First-principles data

| formula | symmetry | system | functional | result |
|---|---|---|---|---|
| orthorhombic W2CoCu | Pmm2 | - | r²SCAN | near-Fermi-level density of states (DOS, window half-width ≈ 0.2 eV) 0.727 states/eV per atom; average electron speed at the Fermi level 3.540 10⁵ m/s; ħω_p (directional average) 4.898 eV; directionally averaged resistivity–mean free path product 8.847 10⁻¹⁶ Ω m² |
| tetragonal ZrTa2N | P4/nmm | - | r²SCAN | near-Fermi-level density of states (DOS, window half-width ≈ 0.2 eV) 0.616 states/eV per atom |
| trigonal RuAl3 | P-3m1 | - | optB88-vdW | near-Fermi-level density of states (DOS, window half-width ≈ 0.2 eV) 0.555 states/eV per atom |
| hexagonal CrRh2 | P6_3/mmc | +2% biaxial strain in the (11-20) plane | r²SCAN | near-Fermi-level density of states (DOS, window half-width ≈ 0.2 eV) 0.776 states/eV per atom; strain energy 17.23 meV atom⁻¹; mean biaxial stress (tension positive) 10.16 GPa |
| tetragonal V3Zn | P4/mmm | on the lattice of V3Al | BEEF-vdW | near-Fermi-level density of states (DOS, window half-width ≈ 0.2 eV) 0.992 states/eV per atom; average electron speed at the Fermi level 2.536 10⁵ m/s |
| TiNbCu3Al3 | P4mm | - | BEEF-vdW | near-Fermi-level density of states (DOS, window half-width ≈ 0.2 eV) 0.682 states/eV per atom |
| monoclinic Ag5Sn | C2 | -2% biaxial strain in the (100) plane | LDA | near-Fermi-level density of states (DOS, window half-width ≈ 0.2 eV) 0.275 states/eV per atom; mean biaxial stress (tension positive) -3.173 GPa |
| tetragonal WRu2Co | P4/mmm | - | PBEsol | near-Fermi-level density of states (DOS, window half-width ≈ 0.2 eV) 0.855 states/eV per atom; average electron speed at the Fermi level 4.040 10⁵ m/s; shear modulus (VRH average) 174.6 GPa; VRH-averaged elastic modulus E 444.9 GPa; C11 485.4 GPa; C12 226.8 GPa |